DFT-r2SCAN run on LSO (lutetium oxyorthosilicate), (101̄) slab, outermost layer O, subsurface O and Lu finished: surface energy = 1.1 J m⁻²
r2SCAN+rVV10 run on Y₃SbTe₂(010) in Immm, outermost layer Y₃SbTe₂, subsurface Y₃SbTe₂ finished: surface energy = 0.6 J m⁻²
r2SCAN+rVV10 run on tellurium dioxide(100) in P1̄, outermost layer TeO, subsurface O finished: surface energy = 0.5 J m⁻²
DFT-r2SCAN run on LiPd₂Tl(101) in I4/mmm, outermost layer half a plane of Li, subsurface Pd finished: surface energy = 1.0 J m⁻²
DFT-r2SCAN run on Pt3In7 in Im-3m, (110) surface, ending in half a plane of In over Pt finished: surface energy = 1.0 J m⁻²
DFT-r2SCAN run on Th2N2Te in I4/mmm, (001) surface, ending in half a plane of Te over Th finished: surface energy = 0.7 J m⁻²
DFT-r2SCAN run on CrMoO₄(111) in Cmm2, outermost layer half a plane of Cr, subsurface O and MoO finished: surface energy = 1.5 J m⁻²
DFT-r2SCAN run on CaGaN(100) in P4/nmm, outermost layer CaGaN, subsurface CaGaN finished: surface energy = 1.2 J m⁻²
DFT-r2SCAN run on Yb₂O₂(CN₂) in P3̄m1, (0001) slab, outermost layer O, subsurface Yb finished: surface energy = 1.0 J m⁻²
DFT-r2SCAN run on zircon-type thulium vanadate(100), outermost layer O, subsurface TmVO₂ finished: surface energy = 0.7 J m⁻²
r2SCAN+rVV10 run on ordered SrTe₀.₇₅Se₀.₂₅(121) in P2/c, outermost layer Sr₄Te₃Se, subsurface Sr₄Te₃Se finished: surface energy = 0.4 J m⁻²
DFT-r2SCAN run on La₃InS₆(010) in P2₁2₁2, outermost layer half a plane of In, subsurface S finished: surface energy = 0.8 J m⁻²
DFT-r2SCAN run on Zr₄CuSi₄(010) in C2/m, outermost layer Zr₄CuSi₄, subsurface Zr₄CuSi₄ finished: surface energy = 2.4 J m⁻²
DFT-r2SCAN run on Sc₄Co₇Ge₆(100) in Im3̄m, outermost layer half a plane of Sc₄Co₂, subsurface Ge finished: surface energy = 2.3 J m⁻²
DFT-r2SCAN run on CaSc₄Rh₅(001) in P4/mmm, outermost layer half a plane of Ca, subsurface Rh finished: surface energy = 1.1 J m⁻²
DFT-r2SCAN run on ZnGa₂SiAs₄(001) in I4̄2m, outermost layer half a plane of Ga, subsurface 2 As finished: surface energy = 1.0 J m⁻²
DFT-r2SCAN run on Sr₂InTaO₆(001) in C2/m, outermost layer half a plane of In, subsurface O finished: surface energy = 1.7 J m⁻²
DFT-r2SCAN run on IrIn₃(100) in P4₂/mnm, outermost layer half a plane of In, subsurface IrIn₂ finished: surface energy = 0.8 J m⁻²
DFT-r2SCAN run on MnSnSb(001) in Fmmm, outermost layer half a plane of Sn, subsurface Sb finished: surface energy = 0.5 J m⁻²
DFT-r2SCAN run on Sc5SiS4 in I4/m, (001) surface, ending in Sc5SiS4 over Sc5SiS4 finished: surface energy = 0.7 J m⁻²
r2SCAN+rVV10 run on Nd₂BiN(100) in P4/nmm, outermost layer Nd₂BiN, subsurface Nd₂BiN finished: surface energy = 1.1 J m⁻²
DFT-r2SCAN run on Sr₂CaAg₂(100) in P4/mbm, outermost layer half a plane of Ca, subsurface Ag finished: surface energy = 0.6 J m⁻²
r2SCAN+U run on ScMoO₄(010) in Pbcn, outermost layer 2 O, subsurface Mo finished: surface energy = 0.9 J m⁻²
DFT-r2SCAN run on Nb2Co21B6 in Fm-3m, (111) surface, ending in 3 Co over 3 Co and 3 B finished: surface energy = 2.7 J m⁻²